DFT results

| crystal | symmetry | functional | electric field gradient V_zz at Ba [×10²¹ V/m²] | asymmetry parameter of the electric field gradient at Ba | magnitude of e²qQ/h at the Ba site [MHz] | frequency of the uppermost Ba NQR line [MHz] | electric field gradient V_zz at Zn [×10²¹ V/m²] | asymmetry parameter of the electric field gradient at Zn |
|---|---|---|---|---|---|---|---|---|
| Ba3Ir4Zn4 | I-43m | r2SCAN | -15.2 | 0.00 | 87.0 | 43.5 | -9.96 | 0.00 |